Simulation summary

Within PET-MAD (a learned potential), the copper Σ5(210) boundary with an interstitial carbon impurity at site #1 is found to have a segregation energy normalized by the number of defects of -0.554 eV and an excess free volume of 0.466 Å.
Within PET-MAD (a learned potential), a (20-23) grain boundary in Ru with C in hole 2 and S in hole 3 and S for its tight atom, in a 2-fold cell is found to have a segregation energy normalized by the number of defects of -0.179 eV and an excess free volume of 0.814 Å.
a Σ17(410) boundary in copper whose small-volume substitutional site is occupied by sulfur was studied in PET-MAD (a learned potential, grain ang: 20, relaxed ang: 14), where its segregation energy normalized by the number of defects equals -0.752 eV, its boundary energy γ equals 0.504 J m⁻² and its excess free volume equals 0.765 Å.
Within r2SCAN (VASP, on a learned potential's structure, coarse mesh), a Σ5(310) grain boundary in Cu with S in hole 1 and O in hole 2 is found to have a segregation energy normalized by the number of defects of -1.30 eV and a boundary energy γ of -1.09 J m⁻².
Within PET-MAD (a learned potential), the (10-11) ruthenium grain boundary containing a substitutional oxygen impurity at its spacious site is found to have a segregation energy normalized by the number of defects of -0.395 eV, a boundary energy γ of -0.0811 J m⁻² and an excess free volume of 0.991 Å.
a Mo Σ3(111) grain boundary with C at interstitial site 1 and a vacancy at the tight site (2-fold supercell) was studied in PET-MAD (a learned potential), where its segregation energy normalized by the number of defects equals -1.23 eV, its boundary energy γ equals 1.88 J m⁻² and its excess free volume equals 0.352 Å.
Within PET-OMATPES (a learned potential), a Σ5(210) grain boundary in Co with N for its tight atom, in a 4-fold cell is found to have a segregation energy normalized by the number of defects of 0.103 eV, a boundary energy γ of 1.53 J m⁻² and an excess free volume of 0.339 Å.
a Σ5(310) grain boundary in Ir with Si for its roomy atom was studied in PET-MAD (a learned potential), where its segregation energy normalized by the number of defects equals -0.955 eV and its excess free volume equals 0.771 Å.
a Σ13(320) grain boundary in Rh with S in hole 1 and Si for its roomy atom and P for its tight atom was studied in DFT (r2SCAN), where its segregation energy normalized by the number of defects equals -1.17 eV, its boundary energy γ equals -0.601 J m⁻² and its excess free volume equals 1.75 Å.
Within PET-MAD (a learned potential), a Σ5(310) grain boundary in Mo with S in hole 1 and S for its roomy atom and its tight atom taken out, in a 2-fold cell is found to have a segregation energy normalized by the number of defects of -1.75 eV and an excess free volume of 1.36 Å.
a Σ9(221) grain boundary in Rh with F for its roomy atom and Cl for its tight atom was studied in PET-MAD (a learned potential), where its segregation energy normalized by the number of defects equals -1.86 eV, its boundary energy γ equals -1.62 J m⁻² and its excess free volume equals 1.53 Å.
the vacancy-containing Σ3(112) Mo grain boundary (large-volume atomic site vacant, 2-fold supercell) was studied in r2SCAN (VASP, on a learned potential's structure, coarse mesh), where its segregation energy normalized by the number of defects equals -0.429 eV and its boundary energy γ equals 2.48 J m⁻².
Within PET-MAD (a learned potential), a (10-14) grain boundary in Ru with interstitial S at site 3 and substitutional S at the loose site is found to have a segregation energy normalized by the number of defects of -0.951 eV, a boundary energy γ of 0.448 J m⁻² and an excess free volume of 1.15 Å.
Within PET-MAD (a learned potential), a Σ3(111) iridium grain boundary with carbon segregated to interstitial site 1 is found to have a segregation energy normalized by the number of defects of -0.0297 eV, a boundary energy γ of -0.0138 J m⁻² and an excess free volume of 0.883 Å.
a Σ5(310) boundary in molybdenum decorated with O in interstice 1, C in interstice 2 and S in place of the tight-site host atom was studied in r2SCAN (VASP, on a learned potential's structure, coarse mesh), where its segregation energy normalized by the number of defects equals -1.39 eV.
Within r2SCAN (our DFT code, relaxing), a (10-11) grain boundary in Ru with C at interstitial sites 1 and 2 is found to have a segregation energy normalized by the number of defects of -0.431 eV, a boundary energy γ of -0.456 J m⁻², an excess free volume of 0.989 Å and an area-specific resistance (ASR) of 1.465 fΩ m².
a Σ13(510) boundary in tungsten with silicon occupying interstice 1 and chlorine replacing the host atom at the loose site was studied in PET-MAD (a learned potential), where its segregation energy normalized by the number of defects equals -2.80 eV and its excess free volume equals 1.51 Å.
a Ru (11-21) GB with C segregated to interstitial site 1 and B to interstitial site 2 was studied in PET-MAD (a learned potential), where its segregation energy normalized by the number of defects equals -0.201 eV, its boundary energy γ equals 0.374 J m⁻² and its excess free volume equals 0.599 Å.
a Σ = 7 (123) boundary in Cu with Si inserted into interstice 1 was studied in PET-MAD (a learned potential), where its segregation energy normalized by the number of defects equals -0.2 eV, its boundary energy γ equals 0.79 J m⁻² and its excess free volume equals 0.802 Å.
a Σ3(112) grain boundary in Ir with B in hole 1 was studied in DFT (r2SCAN), where its segregation energy normalized by the number of defects equals -1.41 eV, its boundary energy γ equals -0.295 J m⁻², its excess free volume equals 0.435 Å and its area-specific resistance (ASR) equals 0.5139 fΩ m².
Within PET-MAD (a learned potential), the Cu Σ27(115) GB containing a monovacancy at the expanded site is found to have a segregation energy normalized by the number of defects of -0.102 eV, a boundary energy γ of 1.82 J m⁻² and an excess free volume of 1.01 Å.
Within PET-MAD (a learned potential), a Σ5(310) Cu grain boundary with C at interstitial site 1 and O at the loose substitutional site is found to have a segregation energy normalized by the number of defects of -0.6 eV, a boundary energy γ of -0.00628 J m⁻² and an excess free volume of 1.40 Å.
Within DFT (r2SCAN), a Σ13(134) grain boundary in Ir with substitutional Cl at the loose site is found to have a segregation energy normalized by the number of defects of -2.78 eV, a boundary energy γ of 0.668 J m⁻², an excess free volume of 0.893 Å and an area-specific resistance (ASR) of 0.8335 fΩ m².
a Σ3(112) grain boundary in Mo with O in hole 1 and S in hole 2 and O in hole 3, in a 3-fold cell was studied in PET-MAD (a learned potential), where its segregation energy normalized by the number of defects equals -1.35 eV, its boundary energy γ equals -1.19 J m⁻² and its excess free volume equals 0.874 Å.